1. tetragonal CaGa2Te4 in P-42m: LDA (remark: doubtful) hole conductivity effective mass (directional harmonic mean) 0.896 m0
2. monoclinic In2BiSb in P21/m, +0.75% biaxial strain parallel to (100): MACE-MPA-0 (machine-learned potential) elastic strain energy 0.528 meV per atom, half-trace of the in-plane stress tensor (compression negative) 0.361 GPa